| Compound | Space group | Functional | Remark | Result |
|---|---|---|---|---|
| triclinic Ga3 In1 O6 | P-1, No. 2 | G0W0@r²SCAN, before the exciton | - | calculated QP gap Eg (G₀W₀, no e–h interaction) 4.37 eV |
| Pb3In on a-SiO2 | - | r²SCAN with HSE06 band edges | a learned potential made the glass; doubtful | barrier height ΦBp 5.29 eV |
| NdS(100)/SiS2(010) interface | - | r²SCAN+rVV10 | - | minimum atom–atom distance between film and substrate 3.07 Å; interface dipole potential -0.910 eV |
| Nb(110) on a Ti-ended 312 MAX-type Ti3AlC2(0001) substrate | - | r²SCAN+rVV10 | - | W_sep 4.39 J/m^2; work of adhesion (capped at twice the metal surface energy) 4.39 J/m^2; wetting angle 39.5 °; separation between the metal and substrate slabs 2.55 Å |